compound, space group, case, theory, remark, net magnetization [μ_B/atom]
orthorhombic PdCoRhV, Pmmm, -, DFT-PBEsol, doubtful, 0.18
cubic Al4CoZnO8, F-43m, -, DFT-PBEsol, -, 0.21
tetragonal AlGa4Fe, I4/mcm, "+3% [110] uniaxial strain, lateral dimensions fixed", DFT-r2SCAN, -, 0.26
tetragonal InCu2U2, P4/mbm, -, DFT-HSE06, not the ground state, 1.32
tetragonal Ni2PtMnW2, P4mm, "ε_biax = +1.6% in the (100) plane, all other strains zero", DFT-PBEsol, -, 0.00
monoclinic Pt7Co6Fe, C2/m, (001) plane strained biaxially by +3%, DFT (LDA), -, 1.15
tetragonal Zr4NiN5, I4/m, -, LDA (VWN), -, 0.12
Eu2MgZnAl6, C222, -1.5% biaxial strain in the (100) plane, DFT-PBEsol, -, 1.39
tetragonal AlPd2Mn, P4/mmm, -, DFT-PBEsol, not the ground state, 1.04
monoclinic WMnSr2O6, P2_1/c, "ε_biax = +2.4% in the (100) plane, all other strains zero", PBEsol0, not the ground state, 0.50
Fe6CoNi3, P4mm, -, DFT-PBEsol, -, 1.80
tetragonal SnPt2U2, P4/mbm, "[100], [001] shear strain component = +4.5%", DFT-PBEsol, -, 0.73
CeFe2Ga3, P6/mmm, -, TM, doubtful, 0.00
orthorhombic InNiCoSb, Pmma, (100) plane strained biaxially by +3%, DFT-r2SCAN, -, 0.29
hexagonal Hg3Ru2Y, P6/mmm, using the YRu2Zn3 cell parameters, rev-vdW-DF2, -, 0.12
tetragonal CrRaS2, P4/nmm, "ε_biax = +4.5% in the (001) plane, all other strains zero", HISS, -, 1.00